Computed values

crystal	space group	theory	remark	result
In2TiMg5	Amm2, orthorhombic	r²SCAN	-	asymptotic Curie temperature -390 K
Cr4CaC4	I4/m, tetragonal	r²SCAN	-	asymptotic Curie temperature 243 K
ScCaSb	P4/nmm, tetragonal	r²SCAN	With all its spins parallel, the crystal lies 1.8 meV per spin above this order in r2SCAN+rVV10, which is far more than in the model. So its spins don't follow the model, and none of these values can be relied on	asymptotic Curie temperature 143 K
IrCsTeO6	Imma, orthorhombic	r²SCAN	With all its spins parallel, the crystal lies 41 meV per spin above this order in r2SCAN, which is far more than in the model. So its spins don't follow the model, and none of these values can be relied on	asymptotic Curie temperature -12 K
Pt2IrV3	P4/mmm, tetragonal	r²SCAN	The state that began with all its spins parallel has lost its moments, and lies 20 meV per spin above this order in r2SCAN, which is far less than parallel spins do in the model. So its spins don't follow the model, and none of these values can be relied on	asymptotic Curie temperature -648 K; minimum magnon velocity v_min 44 km s⁻¹
EuFrBr3	Cmcm, orthorhombic	r2SCAN+U	-	asymptotic Curie temperature -0.58 K
TiScSb	I4/mmm, tetragonal	r²SCAN	-	asymptotic Curie temperature -118 K
V2Ni2EuO8	R-3, rhombohedral	r2SCAN+U	-	asymptotic Curie temperature -10 K
MoBaO3	C222_1, orthorhombic	r²SCAN	-	asymptotic Curie temperature -120 K; minimum magnon velocity v_min 18 km s⁻¹
Fe2NbSc	Fm-3m, cubic	r²SCAN	-	asymptotic Curie temperature 193 K
Ag2EuSi2	I4/mmm, tetragonal	r2SCAN+U	-	asymptotic Curie temperature -47 K
AlVRh2	I4/mmm, tetragonal	r²SCAN	-	asymptotic Curie temperature 69 K
Sr2EuI6	C2/m	r2SCAN+U	-	asymptotic Curie temperature 0.97 K
tetragonal LiMnO2	I41/amd	r²SCAN	-	asymptotic Curie temperature -333 K
NiSbO2	R-3m, rhombohedral	r²SCAN	-	asymptotic Curie temperature 14 K
Cu2V3	I4/mmm, tetragonal	r²SCAN	The state that began with all its spins parallel has lost its moments, and lies 36 meV per spin above this order in r2SCAN, which is far less than parallel spins do in the model. So its spins don't follow the model, and none of these values can be relied on	asymptotic Curie temperature -327 K